With RPBE//r²SCAN+rVV10, we obtain for the reaction O-H* + GeH4 → O-GeH3* + H2 (first ligand exchange) on α-cristobalite SiO2(101) with 4.9 single silanols per nm² (1.63 nm² cell) (remark: not checked against measurements) an adsorption energy before reaction (negative if bound) of 0.11 eV, a reaction energy (from the separated reactants to the separated products) of 0.06 eV, a reaction energy (from the separated reactants to the adsorbed products, before desorption) of 0.11 eV and a desorption energy of the gaseous product of -0.05 eV.